First-principles data

- Mo adlayer on the Si-terminated t-MoSi$_{2}$(112) surface, periodic surface cell of 1.24 square nanometres: rev-vdW-DF2 work function (0.8 per nm²) 4.38 eV, mean Bader charge per adsorbate (0.8 per nm²) 0.06 e, work function (3.2 per nm²) 3.94 eV, mean Bader charge per adsorbate (3.2 per nm²) 0.05 e, work function (4.8 per nm²) 3.81 eV, mean Bader charge per adsorbate (4.8 per nm²) 0.08 e
- CN-covered Al/Ni-terminated NiAl(110), periodic surface cell of 0.94 square nanometres: rev-vdW-DF2 work function (1.1 per nm²) 4.89 eV, mean Bader charge per adsorbate (1.1 per nm²) -1.39 e, work function (3.2 per nm²) 5.01 eV, mean Bader charge per adsorbate (3.2 per nm²) -1.24 e, work function (4.3 per nm²) 4.91 eV, mean Bader charge per adsorbate (4.3 per nm²) -1.32 e
- N adsorbed on clean Cu(100), coverage 7.9 nm⁻², in-plane supercell area: 1.01 nm2: rev-vdW-DF2//r2SCAN+rVV10 (remark: r2SCAN+rVV10 missed its lab check on level shifts) work function 4.90 eV, change in work function from the unmodified surface 0.14 eV
- ruthenium silicide RuSi (space group Pm$\bar{3}$m), unsupported (110) film with a thickness of 0.62 nm, made, number of atomic layers N = 3: PBEsol on rescaled r2SCAN geometries (remark: this method missed its lab check on elements' work functions) work function 4.98 eV
- tungsten silicide WSi$_{2}$ (space group I4/mmm), unsupported (110) film with a thickness of 0.68 nm, made, thickness: 3 atomic layers, adsorbate: F (ordered, top side only), coverage: 5.6 atoms/nm²: DFT (r2SCAN) (remark: this method missed its lab check on elements' work functions; magnetic here, unlike the bulk, perhaps spuriously) work function (mean of the top and bottom faces) 5.23 eV
- one Y atom on free-standing graphene with a single C vacancy, where it lands, in a periodic sheet of 71 atoms: r2SCAN+rVV10 work function (on the atom's side) 3.51 eV
- H overlayer of adatoms on Si-terminated Mo$_{5}$Si$_{3}$(110), periodic surface cell of 1.01 square nanometres: rev-vdW-DF2 work function (8.0 per nm²) 4.84 eV, mean Bader charge per adsorbate (8.0 per nm²) -0.51 e, work function (9.9 per nm²) 4.80 eV, mean Bader charge per adsorbate (9.9 per nm²) -0.51 e, work function (11.9 per nm²) 4.74 eV, mean Bader charge per adsorbate (11.9 per nm²) -0.48 e
- Al (space group Fm$\bar{3}$m), unsupported (110) film with a thickness of 0.42 nm, made, number of atomic layers N = 3: DFT (r2SCAN) (remark: this method missed its lab check on elements' work functions) work function 4.27 eV
- NO-covered Ni/Si-terminated NiSi(111), periodic surface cell of 1.16 square nanometres: rev-vdW-DF2 (remark: the surface itself rearranges; at best metastable in rev-vdW-DF2) work function (10.4 per nm²) 5.58 eV, mean Bader charge per adsorbate (10.4 per nm²) -1.36 e
- an adlayer of MoCp on Si-terminated Mo3Si(110), 1.35 nm² cell: rev-vdW-DF2 (remark: at best metastable in rev-vdW-DF2; a forced packing, past saturation) work function (5.9 per nm²) 3.27 eV, mean Bader charge per adsorbate (5.9 per nm²) -0.26 e
- coherently strained V on Pd(110), 3 ML film: r2SCAN+rVV10 (remark: the slab's magnetism may be an artefact) work function 4.05 eV, shortest distance from the first layer to substrate Pd 2.57 Å, Bader charge per atom of the first layer 0.65 e, magnitude of the top layer's Hirshfeld spin moment per atom 2.03 μB, top layer's d-band centre relative to the Fermi level 0.78 eV
- coherently strained Mo on W(100), 3 ML film: r2SCAN+rVV10 (remark: the slab's magnetism may be an artefact) work function 3.89 eV, shortest distance from the first layer to substrate W 2.72 Å, Bader charge per atom of the first layer 0.10 e, magnitude of the top layer's Hirshfeld spin moment per atom 0.04 μB, top layer's d-band centre relative to the Fermi level 0.09 eV
- intermetallic CoAl (space group Pm$\bar{3}$m), unsupported nanowire of diameter 0.46 nm with its axis along [110], made, wire stoichiometry Al$_{3}$Co$_{3}$, 6 atoms in the 1D unit cell: RPBE on rescaled PBEsol geometries (remark: this method missed its lab check on elements' work functions; partly reconstructed from the ideal cut) work function 4.01 eV
- single In atom on free-standing monolayer 1H-TaS$_{2}$ with one S of the top layer substituted by O, relaxed adsorption geometry, approach from above, periodic sheet of 48 atoms: rev-vdW-DF2 work function (on the atom's side) 5.51 eV
- Rh (space group Fm$\bar{3}$m), unsupported (100) film with a thickness of 0.76 nm, made, number of atomic layers N = 4: PBEsol on rescaled r2SCAN geometries (remark: this method missed its lab check on elements' work functions) work function 5.26 eV
- one tin atom on an unsupported 1H-phase NbS$_{2}$ monolayer with one sulfur vacancy on the upper side, relaxed adsorption geometry, approach from above, periodic sheet of 47 atoms: rev-vdW-DF2 work function (on the atom's side) 5.83 eV